Computed values

1. a shorted capacitor of polar (Pca21) Hf0.5Zr0.5O2 (001) between Mo(110) electrodes, 8 cation planes thick, ordered alloy, bcc Mo strained to fit the film, abrupt single-domain model, polarization counted from cubic fluorite, with Al in place of all the outermost cations and 1/2 O removed for each outermost cation at its top interface, polarized toward the top interface: RPBE on r2SCAN+rVV10 geometries (remark: not checked against measurements) out-of-plane electric field in the film (negative if it opposes the polarization) -2.5 MV/cm
2. a shorted capacitor of tetragonal (P4mm) PbZr0.5Ti0.5O3 (001) between Ir-ended IrAl(001) electrodes, 17 cation planes thick, ending in (Zr,Ti)O2, ordered alloy, CsCl-type IrAl strained to fit the film, abrupt single-domain model: PBEsol on r2SCAN+rVV10 geometries (remark: not checked against measurements; the electrode is strained by up to 5.7%; sensitive to the k-mesh; carriers spilled into the film in r2SCAN+rVV10, so barriers and fields reflect a pinned band edge, not the interface) out-of-plane electric field in the film (negative if it opposes the polarization) -3.5 MV/cm